{"compound": "Rb2ScInBr6", "space_group": "R-3", "method": "r2SCAN+rVV10", "modulus of the scandium nuclear quadrupole coupling e²Qq/h [MHz]": 1.41, "position of the highest-frequency peak in the scandium NQR spectrum [MHz]": 0.302, "electric field gradient (EFG) V_zz at indium nuclei [×10²¹ V/m²]": 2.34, "EFG asymmetry (In)": 0.00, "modulus of the indium nuclear quadrupole coupling e²Qq/h [MHz]": 43.8, "position of the highest-frequency peak in the indium NQR spectrum [MHz]": 7.29}
{"compound": "CuInTiSe3", "space_group": "P21/m", "method": "r2SCAN", "modulus of the indium nuclear quadrupole coupling e²Qq/h [MHz]": 73.5, "position of the highest-frequency peak in the indium NQR spectrum [MHz]": 12.2, "electric field gradient (EFG) V_zz at titanium nuclei [×10²¹ V/m²]": -2.44, "EFG asymmetry (Ti)": 0.08, "modulus of the titanium nuclear quadrupole coupling e²Qq/h [MHz]": 14.6, "position of the highest-frequency peak in the titanium NQR spectrum [MHz]": 3.12}
{"compound": "C20H14ClNO2", "space_group": "P-1", "method": "r2SCAN+rVV10", "modulus of the chlorine nuclear quadrupole coupling e²Qq/h [MHz]": 69.2, "position of the highest-frequency peak in the chlorine NQR spectrum [MHz]": 34.7}
{"compound": "Zr2N2Se", "space_group": "P-3m1", "method": "r2SCAN", "modulus of the nitrogen nuclear quadrupole coupling e²Qq/h [MHz]": 0.387, "position of the highest-frequency peak in the nitrogen NQR spectrum [MHz]": 0.290, "electric field gradient (EFG) V_zz at selenium nuclei [×10²¹ V/m²]": 8.46, "EFG asymmetry (Se)": 0.00}
{"compound": "Sc2Co5GaSi2", "space_group": "P4/mbm", "method": "r2SCAN", "modulus of the gallium nuclear quadrupole coupling e²Qq/h [MHz]": 9.29, "position of the highest-frequency peak in the gallium NQR spectrum [MHz]": 4.65, "electric field gradient (EFG) V_zz at silicon nuclei [×10²¹ V/m²]": 0.12, "EFG asymmetry (Si)": 0.37}
{"compound": "BaBi2CoO2(PO4)2", "space_group": "P21/c", "method": "r2SCAN+U", "modulus of the cobalt nuclear quadrupole coupling e²Qq/h [MHz]": 100, "position of the highest-frequency peak in the cobalt NQR spectrum [MHz]": 21.3}
{"compound": "Mg14CoMnO16", "space_group": "P4/mmm", "method": "r2SCAN+U", "modulus of the manganese nuclear quadrupole coupling e²Qq/h [MHz]": 14.8, "position of the highest-frequency peak in the manganese NQR spectrum [MHz]": 4.45}
{"compound": "NaLa2AlS5", "space_group": "Cmc21", "method": "r2SCAN", "modulus of the aluminum nuclear quadrupole coupling e²Qq/h [MHz]": 1.49, "position of the highest-frequency peak in the aluminum NQR spectrum [MHz]": 0.446}
{"compound": "Sc2Mg2PdPt2Zn", "space_group": "P-4m2", "method": "r2SCAN", "modulus of the magnesium nuclear quadrupole coupling e²Qq/h [MHz]": 1.10, "position of the highest-frequency peak in the magnesium NQR spectrum [MHz]": 0.327, "electric field gradient (EFG) V_zz at palladium nuclei [×10²¹ V/m²]": 0.10, "EFG asymmetry (Pd)": 0.00, "modulus of the palladium nuclear quadrupole coupling e²Qq/h [MHz]": 1.54, "position of the highest-frequency peak in the palladium NQR spectrum [MHz]": 0.462}
{"compound": "Na2Ga2Te3Se", "space_group": "C2", "method": "r2SCAN+rVV10", "modulus of the gallium nuclear quadrupole coupling e²Qq/h [MHz]": 13.3, "position of the highest-frequency peak in the gallium NQR spectrum [MHz]": 6.64, "electric field gradient (EFG) V_zz at selenium nuclei [×10²¹ V/m²]": -23.5, "EFG asymmetry (Se)": 0.81}
{"compound": "ordered Mg0.5Zn0.5Zr", "space_group": "P4mm", "method": "r2SCAN", "modulus of the zinc nuclear quadrupole coupling e²Qq/h [MHz]": 2.11, "position of the highest-frequency peak in the zinc NQR spectrum [MHz]": 0.632}
{"compound": "SrCu(CO3)2", "space_group": "P-1", "method": "r2SCAN+U", "modulus of the copper nuclear quadrupole coupling e²Qq/h [MHz]": 84.8, "position of the highest-frequency peak in the copper NQR spectrum [MHz]": 42.4, "electric field gradient (EFG) V_zz at carbon nuclei [×10²¹ V/m²]": 2.94, "EFG asymmetry (C)": 0.28}
{"compound": "BaAuZn", "space_group": "P-6m2", "method": "r2SCAN", "modulus of the zinc nuclear quadrupole coupling e²Qq/h [MHz]": 22.2, "position of the highest-frequency peak in the zinc NQR spectrum [MHz]": 6.66}
{"compound": "LiSbTe3O12", "space_group": "P2", "method": "r2SCAN", "modulus of the antimony nuclear quadrupole coupling e²Qq/h [MHz]": 73.1, "position of the highest-frequency peak in the antimony NQR spectrum [MHz]": 21.9}
{"compound": "TiV2Ga3", "space_group": "Cmmm", "method": "r2SCAN", "modulus of the vanadium nuclear quadrupole coupling e²Qq/h [MHz]": 2.42, "position of the highest-frequency peak in the vanadium NQR spectrum [MHz]": 0.518}
{"compound": "InOF", "space_group": "Pmmn", "method": "r2SCAN+rVV10", "modulus of the oxygen nuclear quadrupole coupling e²Qq/h [MHz]": 2.18, "position of the highest-frequency peak in the oxygen NQR spectrum [MHz]": 0.647, "electric field gradient (EFG) V_zz at fluorine nuclei [×10²¹ V/m²]": 7.08, "EFG asymmetry (F)": 0.80}
{"compound": "BaCaMgSb2", "space_group": "Cmc21", "method": "r2SCAN+rVV10", "modulus of the calcium nuclear quadrupole coupling e²Qq/h [MHz]": 1.37, "position of the highest-frequency peak in the calcium NQR spectrum [MHz]": 0.294, "electric field gradient (EFG) V_zz at magnesium nuclei [×10²¹ V/m²]": 0.87, "EFG asymmetry (Mg)": 0.78, "modulus of the magnesium nuclear quadrupole coupling e²Qq/h [MHz]": 4.17, "position of the highest-frequency peak in the magnesium NQR spectrum [MHz]": 1.14}
{"compound": "C16H10BrN4O3Re", "space_group": "P-1", "method": "r2SCAN+rVV10", "modulus of the bromine nuclear quadrupole coupling e²Qq/h [MHz]": 220, "position of the highest-frequency peak in the bromine NQR spectrum [MHz]": 110}
{"compound": "Sc2MgIr2", "space_group": "Immm", "method": "r2SCAN", "modulus of the magnesium nuclear quadrupole coupling e²Qq/h [MHz]": 17.9, "position of the highest-frequency peak in the magnesium NQR spectrum [MHz]": 5.07}
{"compound": "La2Hf2O5Te2", "space_group": "I4/mmm", "method": "r2SCAN+rVV10", "modulus of the hafnium nuclear quadrupole coupling e²Qq/h [MHz]": 950, "position of the highest-frequency peak in the hafnium NQR spectrum [MHz]": 204, "electric field gradient (EFG) V_zz at tellurium nuclei [×10²¹ V/m²]": 10.2, "EFG asymmetry (Te)": 0.00}
{"compound": "Cs2Sc2Sb2O7", "space_group": "P-3m1", "method": "r2SCAN", "modulus of the scandium nuclear quadrupole coupling e²Qq/h [MHz]": 0.341, "position of the highest-frequency peak in the scandium NQR spectrum [MHz]": 0.073, "electric field gradient (EFG) V_zz at antimony nuclei [×10²¹ V/m²]": -33.1, "EFG asymmetry (Sb)": 0.00, "modulus of the antimony nuclear quadrupole coupling e²Qq/h [MHz]": 435, "position of the highest-frequency peak in the antimony NQR spectrum [MHz]": 130}
{"compound": "BaZnIn2Sn", "space_group": "Imm2", "method": "r2SCAN", "modulus of the zinc nuclear quadrupole coupling e²Qq/h [MHz]": 4.40, "position of the highest-frequency peak in the zinc NQR spectrum [MHz]": 1.28, "electric field gradient (EFG) V_zz at tin nuclei [×10²¹ V/m²]": -14.5, "EFG asymmetry (Sn)": 0.41}
{"compound": "CeHIBr", "space_group": "P-3m1", "method": "r2SCAN+rVV10", "modulus of the iodine nuclear quadrupole coupling e²Qq/h [MHz]": 119, "position of the highest-frequency peak in the iodine NQR spectrum [MHz]": 35.7, "electric field gradient (EFG) V_zz at bromine nuclei [×10²¹ V/m²]": 1.81, "EFG asymmetry (Br)": 0.20, "modulus of the bromine nuclear quadrupole coupling e²Qq/h [MHz]": 13.5, "position of the highest-frequency peak in the bromine NQR spectrum [MHz]": 6.81}
{"compound": "V2NiRh", "space_group": "P4/mmm", "method": "r2SCAN", "modulus of the nickel nuclear quadrupole coupling e²Qq/h [MHz]": 0.181, "position of the highest-frequency peak in the nickel NQR spectrum [MHz]": 0.091, "electric field gradient (EFG) V_zz at rhodium nuclei [×10²¹ V/m²]": 1.97, "EFG asymmetry (Rh)": 0.00}
{"compound": "SrSbF5", "space_group": "Pbcm", "method": "r2SCAN", "modulus of the antimony nuclear quadrupole coupling e²Qq/h [MHz]": 417, "position of the highest-frequency peak in the antimony NQR spectrum [MHz]": 124}
{"compound": "Cs3Rb3BaI8", "space_group": "R-3m", "method": "r2SCAN+rVV10", "modulus of the rubidium nuclear quadrupole coupling e²Qq/h [MHz]": 2.68, "position of the highest-frequency peak in the rubidium NQR spectrum [MHz]": 1.39, "electric field gradient (EFG) V_zz at barium nuclei [×10²¹ V/m²]": 0.68, "EFG asymmetry (Ba)": 0.00, "modulus of the barium nuclear quadrupole coupling e²Qq/h [MHz]": 3.90, "position of the highest-frequency peak in the barium NQR spectrum [MHz]": 1.95}
{"compound": "Rb4CuGe2O7", "space_group": "P-1", "method": "r2SCAN+U", "modulus of the germanium nuclear quadrupole coupling e²Qq/h [MHz]": 49.8, "position of the highest-frequency peak in the germanium NQR spectrum [MHz]": 8.02}
{"compound": "Cs3SbSeS3", "space_group": "R3c", "method": "r2SCAN+rVV10", "modulus of the sulfur nuclear quadrupole coupling e²Qq/h [MHz]": 32.6, "position of the highest-frequency peak in the sulfur NQR spectrum [MHz]": 16.3}
{"compound": "C14H12ClNO3", "space_group": "P-1", "method": "r2SCAN+rVV10", "modulus of the chlorine nuclear quadrupole coupling e²Qq/h [MHz]": 68.4, "position of the highest-frequency peak in the chlorine NQR spectrum [MHz]": 34.3}
{"compound": "RbAgZrCl6", "space_group": "P-31c", "method": "r2SCAN+rVV10", "modulus of the chlorine nuclear quadrupole coupling e²Qq/h [MHz]": 10.2, "position of the highest-frequency peak in the chlorine NQR spectrum [MHz]": 5.38}
{"compound": "PaCrAl", "space_group": "C2/m", "method": "r2SCAN", "modulus of the aluminum nuclear quadrupole coupling e²Qq/h [MHz]": 6.47, "position of the highest-frequency peak in the aluminum NQR spectrum [MHz]": 1.79}
{"compound": "Cs2InSn2Br7", "space_group": "I4/mmm", "method": "r2SCAN+rVV10", "modulus of the indium nuclear quadrupole coupling e²Qq/h [MHz]": 0.861, "position of the highest-frequency peak in the indium NQR spectrum [MHz]": 0.144, "electric field gradient (EFG) V_zz at tin nuclei [×10²¹ V/m²]": -0.61, "EFG asymmetry (Sn)": 0.00}